[HISS + transition-state theory with a kT/h prefactor] threefold-coordinated Si with two O and one Si neighbours and an unpaired dangling bond, near the SiO2/Si(110) interface, 1.4 Å into the amorphous SiO2 from interface 1, total charge 0, reaction: Si-H + NH3 → Si-NH2 + H2 (remark: one path at one site in one model; an end point may not be fully relaxed; more than one step, with one saddle converged; not checked against measurements): log10 of the reverse-reaction rate per second with zero-point vibrational energy correction, 125 °C = -15.2, log10 of the reverse-reaction rate per second with zero-point vibrational energy correction, 400 °C = -3.5